First-principles data

With LDA, we obtain for Li2AuAs (No. 225) (remark: doubtful: the cell is unstable against strain in DFT) a C11 of 48.64 GPa, a C12 of 84.95 GPa and a C44 of 50.57 GPa.
With CHGNet 0.3.0 (machine-learned potential), we obtain for body-centered cubic Au a C11 of 122.5 GPa, a C12 of 130.1 GPa and a C44 of 0.53 GPa.